First-principles data

compound & case & theory & remark & result \\
\hline
bare β-Si$_{3}$N$_{4}$ (0001) surface & C atom (in C12H9Co2O6; bonded to O and Co, and to N of the surface; one of 2 alike) of reacted dicobalt hexacarbonyl tert-butylacetylene (split into C12H9Co2O6 (on N and Si) and H (on N)), coverage = 0.67/nm2 & r2SCAN on r2SCAN+rVV10 geometries & the surface is metastable, as it has a lower form; other products may be lower & Bader atomic charge q(C) in the electronic ground state 1.03 e; highest minus lowest initial-state C 1s core-level shift (CLS) among like atoms 0.10 eV \\
pristine p(2×2)-reconstructed Ge(100) with buckled dimers & C atom (in CH3; bonded to 3 H, and to Ge of the surface) of the adsorbed product of the step AlMe2(OiPr) → AlMe(OiPr)* + Me*, coverage = 0.78/nm2 & r2SCAN on r2SCAN+rVV10 geometries & the product may have lower forms & Bader atomic charge q(C) in the electronic ground state -0.45 e; Bader charge of C with the core hole (hole charge included) -1.21 e; ΔN$_{Bader}$ of the adsorbate (core-hole state minus ground state, overestimates charge transfer) 0.42 \\
hydroxylated α-Al$_{2}$O$_{3}$(0001) (15.3 bridging OH/nm²) & C atom (bonded to 2 H, O and C; one of 5 alike) of intact adsorbed Nb(OEt)5, coverage = 0.73/nm2 & r2SCAN on r2SCAN+rVV10 geometries & - & Bader atomic charge q(C) in the electronic ground state 0.55 e; Bader charge of C with the core hole (hole charge included) -0.53 e; ΔN$_{Bader}$ of the adsorbate (core-hole state minus ground state, overestimates charge transfer) 0.09; highest minus lowest initial-state C 1s core-level shift (CLS) among like atoms 0.28 eV \\
bare, distorted (100) surface of cubic TaN & C atom (bonded to 2 H, N and C; one of 4 alike) of intact adsorbed Hf(NEtMe)4, coverage = 0.65/nm2 & r2SCAN on r2SCAN+rVV10 geometries & the thin slab distorts; the surface is metastable, as it has a lower form; the hole is probably overscreened in this small cell & Bader charge of C with the core hole (hole charge included) -0.76 e; ΔN$_{Bader}$ of the adsorbate (core-hole state minus ground state, overestimates charge transfer) 0.54 \\